{"formula": "monoclinic AlSe", "sg": "C2/m", "case": "at 300 K", "xc": "r2SCAN+rVV10", "κL along a in a single 100 nm grain [W/(m·K)]": 1.2, "κL along b in a single 100 nm grain [W/(m·K)]": 9.9, "c-axis lattice thermal conductivity of a single 100 nm grain [W/(m·K)]": 1.7}
{"formula": "monoclinic TaS4", "sg": "C2/c", "case": "at 300 K", "xc": "r2SCAN+rVV10", "κL along a in a single 100 nm grain [W/(m·K)]": 8.1, "κL along b in a single 100 nm grain [W/(m·K)]": 0.75, "c-axis lattice thermal conductivity of a single 100 nm grain [W/(m·K)]": 0.93}